Calculated properties

| compound | case | method | remark | result |
|---|---|---|---|---|
| freestanding ZrO2 membrane with (001) faces and 6 cation layers, derived from the tetragonal P42/nmc polymorph | H2O adsorbed on both surfaces at 1 per 26 Å² each, indexed to lattice parameters 3.6, 3.6 and 5.2 Å | PBEsol on r2SCAN+rVV10 geometries | not checked against measurements; the film left that phase as it relaxed, and what it became depends on the search | surface excess energy per unit area relative to the parent crystal and gaseous H2O at 0 K, averaged over both sides 0.228 J/m2; ΔE vs. bulk m-phase (P21/c) and free H2O at 0 K 139.9 meV per cation |
| a free-standing (101) film of 8 cation layers cut from tetragonal (P42/nmc) Hf0.5Zr0.5O2 | indexed on a 3.6 × 3.6 × 5.2 Å cell, Hf and Zr in alternate planes, with 4 × (O replaced by 2 F) on each face per 45 Å² cell | PBEsol on r2SCAN+rVV10 geometries | not checked against measurements; the film left that phase as it relaxed, and what it became depends on the search | slab excess energy over the bulk crystal and isolated HF and H2O at 0 K, divided by the combined area of both faces -1.064 J/m2; relative energy (references: monoclinic P21/c bulk, free HF and free H2O, 0 K) -80.5 meV per cation; total-energy change per oxygen atom of the bare film replaced by 2 F, with uptake of HF and release of H2O (exothermic if negative) -1.604 eV; magnitude of the vacuum potential step across the slab 0.32 eV |
| a free-standing (101) film of 6 cation layers cut from polar orthorhombic (Pmn21) HfO2 | indexed on a 3.4 × 5.1 × 3.8 Å cell, with 1 × (OH⁻ added on the positive face and H⁺ added on the negative face) per 26 Å² cell, faces named by its polarization as cut | LDA on r2SCAN+rVV10 geometries | not checked against measurements; the film left that phase as it relaxed, and what it became depends on the search | surface excess energy per unit area relative to the parent crystal and gaseous H2O at 0 K, averaged over both sides 1.349 J/m2; ΔE vs. bulk m-phase (P21/c) and free H2O at 0 K 467.7 meV per cation |